Crystal & Symmetry & Case & Method & Remark & Result \\
\hline
polar o-phase (Pca21) ZrO2 (101) film with 8 layers of metal ions and vacuum on both sides & - & biaxially strained by +3%, bare surfaces, polar axis [001] & r2SCAN+rVV10 & not checked against measurements; it may have no barrier to the lower form; only metastable & cation interlayer distance d_1,2, counted from the positive polar face 1.265 Å; cation interlayer distance d_2,3, counted from the positive polar face 2.078 Å; cation interlayer distance d_3,4, counted from the positive polar face 1.626 Å; cation interlayer distance d_4,5, counted from the positive polar face 1.856 Å; cation interlayer distance d_5,6, counted from the positive polar face 1.713 Å; cation interlayer distance d_6,7, counted from the positive polar face 1.801 Å \\
HF-dosed hydroxylated m-HfO2(001), 7.6 bridging OH/nm² before dosing and 1.9 HF/nm² adsorbed & - & surface area of 1.05 nm² per cell & rev-vdW-DF2//r2SCAN+rVV10 & - & shift of the vacuum level from the unmodified surface, relative to the potential deep in the slab -0.20 eV \\
bare amorphous InGaZnO4 & - & C atom (bonded to 2 H and C, and to Ga of the surface) of intact adsorbed C2H4, coverage 0.86 per nm² & PBEsol ΔSCF on r2SCAN+rVV10 geometries & its lab check passed, but had no case like this; one small patch, and a learned potential made the glass; a bond of the surface opens & C 1s binding energy (referenced to the vacuum level of the adsorbate-free surface, calibrated to one measured line) 289.59 eV \\
Li in place of Zn at the 180° domain wall on (21-30) in wurtzite ZnO & - & an IDB* with a kink every 2½ cells, whose step moves those kinks, charge -1, one defect per 89 Å² of wall & HSE06 on r2SCAN+rVV10 geometries & not checked against measurements & Eb of the pristine domain wall (same wall area) 0.486 eV \\
SiHI⁺ formation from gas-phase SiHBrI (e⁻ + SiHBrI → SiHI⁺ + Br + 2e⁻) & - & - & r2SCAN-D4//ωB97X-D3(BJ) & not checked against measurements & thermochemical threshold at 0 K 11.51 eV \\
hydrogenated amorphous silicon nitride (SiN:H) with 20% H (modelled as Si44N62H26) & - & reaction Si-H + H2S → Si-SH + H2 of one molecule with one Si-H bond, mean over 3 typical bonds & r2SCAN on r2SCAN+rVV10 geometries & the same calculation in r2SCAN+rVV10 missed its lab check on reaction energies; the glass is a bond-switching model & energy change on reaction (starting from the free gas and the empty glass, by-product lost to the gas phase, negative if energetically favoured) 0.24 eV \\
the gas-phase reaction IrCl4 → IrCl3 + Cl & - & - & PBE0-D3(BJ) & a ground state's spin is unsure & Ir-Cl bond length to the leaving ligand in the reactant 2.214 Å; total Mayer-Wiberg bond order to the leaving ligand 0.84; relaxed bond stiffness (inverse compliance) of the bond being cleaved 259 N/m; q_Bader(leaving ligand) in the reactant -0.31 e; vertical electronic dissociation energy (unrelaxed fragments) 288 kJ/mol \\
reaction 2 CoCp(CO)2(g) + SiCl4(g) + 3 H2(g) → Co2Si(s) + 2 CpH(g) + 4 CO(g) + 4 HCl(g) & - & - & ωB97M-V with measured sublimation enthalpies and rev-vdW-DF2's formation energy of the solid & this method missed its lab check & ΔH(298 K) of reaction 1.45 eV \\
h-BN-like AlN with 41.7% Y substitution on the cation sublattice, layers constrained to be planar & - & fully relaxed, single Al28Y20N48 SQS & DFT (r2SCAN) & not checked against measurements & a-axis lattice constant 3.594 Å; c-axis lattice constant 4.639 Å \\
gaseous SnHCl & - & name: chlorohydridotin & binary-encounter-Bethe (BEB) theory on Hartree-Fock orbitals with an ωB97M-V threshold & - & maximum total electron-impact ionization cross section 8.10 Å² \\
gas-phase reaction ZnCl(OMe) → Zn(OMe) + Cl & - & - & PBE0-D3(BJ) & - & BDE at 298 K 428.0 kJ/mol; entropy of reaction at 298 K and 1 bar 132 J/(mol K) \\
NaLuPd6O8 & Pm-3 & r2SCAN structure & LAK + Boltzmann transport with a constant mean free path & not checked against measurements; it has a gap, or nearly one, in some functional, so may be no metal & transverse ordinary magnetoresistance Δρ/ρ0 (three-axis mean, B × mean free path = 100 T·nm) 5.3 %; transverse ordinary magnetoresistance Δρ/ρ0 (three-axis mean, B × mean free path = 1000 T·nm) 140 %; longitudinal orbital magnetoresistance Δρ/ρ at Bℓ = 100 T nm, averaged over three axes 1.8 %; longitudinal orbital magnetoresistance Δρ/ρ at Bℓ = 1000 T nm, averaged over three axes 19 % \\
single adatom of Ru on Ta(110) with one quarter of its top-layer sites taken by Sb & - & - & r2SCAN+rVV10 & probably depends on the cell's size; the added element's arrangement is assumed & energy change upon incorporation by exchange with a surface atom -1.639 eV \\
second transition state in the aqueous cleavage of the Hf-O bond of Hf(OH)3-OTi(OH)3 (a cluster model of doped or mixed HfO2) by F⁻ & - & 3 further explicit waters, etchant at 1 mol/L, a path on which the metal first binds the new group; at this point: H transfer & B3LYP-D4/C-PCM & - & length of the Hf–O bond to the leaving group 2.143 Å; magnitude of the imaginary frequency ν‡ 424 cm^-1 \\
Pt(111) without adsorbates & - & one impact of a neutral 14.3 eV Xe atom, incident angle 45° (0° = normal), undeflected path 0.97 Å from one Pt and 1.34 Å from a second, both in the topmost layer, sample at 0 K & r2SCAN molecular dynamics & not checked against measurements; one trajectory, not a mean & N_broken (slab bonds, final) 0.00 \\
SiCl2F2 on Si-terminated MnP-type RhSi(011), axes b < a < c & - & - & rev-vdW-DF2 & - & adsorbate F–Si bond length 1.58 Å; adsorbate Si–Cl bond length 2.02 Å \\